First-principles data

Crystal	Case	Method	Remark	Infrared intensity (per cell, field normal to the surface) [km/mol]
amorphous SiO₂ with 4.1 OH/nm²	band of the umbrella of CH3 bonded to Si (3 modes per cell) at the reacting site after the step O-H* + SiMe3Cl → O-SiMe3* + HCl, 1.5 nm² cell	rev-vdW-DF2	not checked against measurements; one small patch, and a learned potential made the glass; the product may have lower forms	25
otherwise H-passivated Si(001)-(2×1) surface	band of the Ge-H stretch of GeH2 bonded to two Si (the higher in wavenumber of 2 such; one mode per cell) at the reacting site before the step Cl* + H* → HCl(g) (with one atom from each of two neighbouring top atoms that aren't dimerised (SiH-Cl and GeH-H); each site atom also has an outer H), 2.4 nm² cell	rev-vdW-DF2	not checked against measurements	4.9